formula	case	functional	remark	result
reaction Ru(C2H5)Cp(CO)2* + O* → Ru(C2H4)Cp(CO)2* + OH* on Ru(0001) precovered with 7.5 O per nm²	1.59 nm² cell	harmonic transition-state theory on rev-vdW-DF2	this method missed its lab check on clean surfaces' barriers; an adsorbed state may be short-lived; may be too fast, as any rise to the separated fragments isn't counted	lg(kf/s⁻¹) at 200 °C, site-normalised, unit coverages -2.6; lg(kf/s⁻¹) at 300 °C, site-normalised, unit coverages 0.2; lg(kf/s⁻¹) at 400 °C, site-normalised, unit coverages 2.1
decomposition step of surface-bound cyclic C(CHCH)CHCHCHCHCH to cyclic C(CCH)CHCHCHCHCH plus adsorbed H on Mo(110)	-	harmonic transition-state theory on optB88-vdW//rev-vdW-DF2	the same calculation in rev-vdW-DF2 missed its lab check on barriers	log10 k_fwd (s⁻¹) at 200 °C 8.5; log10 k_fwd (s⁻¹) at 300 °C 9.3; log10 k_fwd (s⁻¹) at 400 °C 9.9; log10(k_rev/s⁻¹) at 300 °C, per site at unit coverages 3.2